{"compound": "VSe", "space_group": "Fm-3m", "system": "started as R-3m", "method": "PW91", "remark": "not the ground state", "density of states N(E) averaged over approximately EF ± 0.2 eV [states/eV per atom]": 1.527, "avg. Fermi velocity vF [10⁵ m/s]": 1.965, "spin polarization near the Fermi level [%]": 81.29, "largest single-site spin moment (m_max) [μB]": 2.391}